Calculated properties

[GGA-PBEsol] tetragonal Sn₅Ge₇ (P4̄m2, no. 115), antimony incorporated on the germanium sublattice (Sb_Ge) (site 4 of 4), sublattice concentration 1/14: substitution energy = 0.4 eV
[HSE] orthorhombic ScGe₃ (Cmcm, no. 63), neutral scandium vacancy (V_Sc), in the germanium-rich limit, using a cell of 32 atoms (remark: doubtful: it includes the strain energy of another functional's geometry): formation energy = 2.2 eV